- Zr3Si3N8 [No. 174]: PET-OMat-S+D3(BJ) (machine-learned potential) elastic stiffness c44 28.42 GPa, polycrystalline Poisson's ratio ν (Hill average) 0.403, longitudinal wave speed c_L in a polycrystal 5.663 km/s, polycrystalline transverse sound velocity 2.279 km/s, elastic-constant Debye temperature T_D 323.0 K
- fluorite-type PtGa2: r2SCAN elastic stiffness c44 49.29 GPa, polycrystalline Poisson's ratio ν (Hill average) 0.393, longitudinal wave speed c_L in a polycrystal 4.091 km/s, polycrystalline transverse sound velocity 1.721 km/s, elastic-constant Debye temperature T_D 223.5 K
- CrNbN2 [P-6m2]: MACE-MPA-0 (machine-learned potential) (remark: not the ground state) elastic stiffness c44 69.94 GPa, polycrystalline Poisson's ratio ν (Hill average) 0.311, longitudinal wave speed c_L in a polycrystal 6.999 km/s, polycrystalline transverse sound velocity 3.664 km/s, elastic-constant Debye temperature T_D 571.0 K
- Zr3CN [No. 161]: PET-OMat-S (machine-learned potential) elastic stiffness c44 95.53 GPa, polycrystalline Poisson's ratio ν (Hill average) 0.269, longitudinal wave speed c_L in a polycrystal 6.773 km/s, polycrystalline transverse sound velocity 3.809 km/s, elastic-constant Debye temperature T_D 511.9 K
- TaWCo6 [No. 123]: EAM (force field) elastic stiffness c44 123.4 GPa, polycrystalline Poisson's ratio ν (Hill average) 0.384, longitudinal wave speed c_L in a polycrystal 4.843 km/s, polycrystalline transverse sound velocity 2.102 km/s, elastic-constant Debye temperature T_D 306.2 K
- ordered ZnS0.8Se0.2 [No. 160]: Stillinger-Weber (force field) elastic stiffness c44 25.32 GPa
- TaWRh6 [No. 123]: PET-OMat-S (machine-learned potential) elastic stiffness c44 185.9 GPa, polycrystalline Poisson's ratio ν (Hill average) 0.261, longitudinal wave speed c_L in a polycrystal 5.724 km/s, polycrystalline transverse sound velocity 3.254 km/s, elastic-constant Debye temperature T_D 441.0 K
- Pt2Cu3 [No. 139]: EAM (force field) elastic stiffness c44 82.76 GPa